DFT results

| Crystal | Symmetry | System | Theory | Remark | Result |
|---|---|---|---|---|---|
| HfZrO4 | Cmmm | Si dopant on an O site (Si_O), site 4g, first coordination shell of 1 Hf and 2 Zr, d_avg = 2.10 Å | hybrid DFT (HSE06) | - | distance from the Si atom to its nearest neighbour, O (charge +6) 1.63 Å; displacement of the Si atom from the lattice site (charge +6) 1.85 Å; distance from the Si atom to its nearest neighbour, O (charge +4) 1.69 Å; displacement of the Si atom from the lattice site (charge +4) 1.74 Å; distance from the Si atom to its nearest neighbour, O (charge 0) 1.77 Å; displacement of the Si atom from the lattice site (charge 0) 1.05 Å |
| reaction Co(tmeda)* → Co* + tmeda* on Si-terminated CoSi2(111) precovered with 16.1 Si per nm² | - | 1.12 nm² cell, tmeda: tetramethylethylenediamine | harmonic transition-state theory on RPBE//rev-vdW-DF2 | - | log10 of the forward rate constant in s⁻¹ (200 °C) 3.6; log10 of the forward rate constant in s⁻¹ (300 °C) 5.3; log10 of the forward rate constant in s⁻¹ (400 °C) 6.5; log10 of the backward rate constant in s⁻¹ (300 °C, per site at unit coverages) 13.1 |
| diamond cubic Si | - | substitutional vanadium impurity, charge -1, spin 1, about Td symmetry, nucleus: V with 4 Si at 2.44 to 2.45 Å, part of the defect and with the most spin | PBEsol on HSE06 geometries | transition-metal guests' couplings missed their lab check; the orbital term is left out, and may be large | isotropic ⁵¹V hyperfine coupling a -22.8 MHz; axial ⁵¹V hyperfine coupling b (A∥ = a + 2b) 0.00 MHz |
| the reaction Zn(C2H5)2* → Zn(C2H5)* + C2H5* on Ir(111) precovered with 15.5 Zn per nm² | - | 1.03 nm² cell | r2SCAN+rVV10//rev-vdW-DF2 | the same calculation in rev-vdW-DF2 missed its lab check on clean surfaces' barriers | activation barrier from the adsorbed reactant 0.05 eV; energy of the transition state relative to the gas-phase reactant -0.67 eV; energy of the transition state less that on the clean surface, both relative to the gas 1.74 eV |
| gaseous GaOBr | - | name: bromooxogallium | ωB97X-D3(BJ) | - | Hirshfeld charge on the Ga atom 0.58 e; Hirshfeld charge on the O atom -0.50 e; Hirshfeld charge on the Br atom -0.08 e |
| amorphous In-Zn oxide (In:Zn = 1:3) | - | O atom (bonded to 1 In and 3 Zn at 1.95 to 2.22 Å), defect-free, quenched sample 2 | r2SCAN with semicore states | such values missed their lab check; a learned potential made the glass | quadrupole coupling C_Q of ¹⁷O 1.52 MHz |
| tetragonal (P42/nmc) phase of Hf0.5Zr0.5O2 doped with Gd on 6.25% of cation sites, with 1.56% of the O sites vacant for charge compensation | - | polar-phase (001) in-plane lattice, ε_∥ = -1%, this phase in its lowest-energy epitaxial orientation, single quasirandom Hf15Zr15Gd2O63 supercell | r2SCAN+rVV10 | this method missed its lab check; the tetragonal cell is distorted, and is tetragonal only on average | mean static permittivity (at fixed strain) 35.6; static permittivity normal to the film (at fixed strain, with its fourfold axis along the film's normal) 21.7; lowest principal static permittivity (at fixed strain) 21.6; middle principal static permittivity (at fixed strain) 38.3; highest principal static permittivity (at fixed strain) 46.9 |
| β-Si3N4(0001) with 6.0 NH2 and 6.0 NH per nm² | - | band of the bend of CH bonded to two C and Hf (the 4th highest in wavenumber of 5 such; 5 modes per cell) at the reacting site after the step N-H* + Hf(MeCp)2Me(OMe) → N-Hf(MeCp)2(OMe)* + CH4, 1.5 nm² cell | DFT-PBEsol | such values missed their lab check in r2SCAN+rVV10; the product may have lower forms | harmonic wavenumber (intensity-weighted mean) 864 cm-1 |
| amorphous In-Ga-Zn oxide (In:Ga:Zn = 5:1:6) | - | Zn atom (neighbours O at 1.90, 1.90, 2.04 and 2.22 Å; nearest metal Zn at 2.88 Å; 2.04 Å from the defect) at an O vacancy (charge +2; the missing O was bonded to 1 In and 3 Zn; nearest metals Zn at 2.0 Å, In at 2.3 Å, Zn at 2.4 Å, Zn at 2.5 Å and In at 3.6 Å) | HSE06 on r2SCAN geometries | such values missed their lab check; a learned potential made the glass | quadrupole coupling C_Q of ⁶⁷Zn 52.0 MHz; field-gradient asymmetry η 0.48 |
| oxygen vacancy near the a-Al2O3/a-SiO2 interface | - | d = 1.7 Å from interface 1 into a-SiO2, local coordination 2 × Si | hybrid DFT (HSE06) | one site in one model | net spin moment (charge state 0) 0.00 μB; shortest distance across the vacancy, Si-Si (charge state 0) 2.31 Å |
| gas-phase reaction CHCCHCHCCH → CHCCHCCCH + H | - | - | a collision-limit estimate on ωB97M(2)//PBE0-D3(BJ) with Lindemann falloff | not checked against measurements | log10 of an upper bound on the rate constant in s⁻¹ (300 °C, in 100 Pa of N2) -22.0 |
| N(Si)2 dangling-bond defect near the interfaces of Si3N4 with the polar faces of Al0.25Ga0.75N | - | 1.8 Å into the amorphous Si3N4 from interface 2, the N face, (000-1), of Al0.25Ga0.75N against Si3N4, total charge 0, reaction: among the atoms of N• + H2, a step that breaks N-H and N-H and forms N-Si, N-H and Si-H | hybrid DFT (HSE06) | one path at one site in one model; the dangling bond's spin starts on another atom; the products have a lower arrangement; not checked against measurements | energy of the final state relative to the neutral dangling bond alone and H2 in the gas -0.23 eV |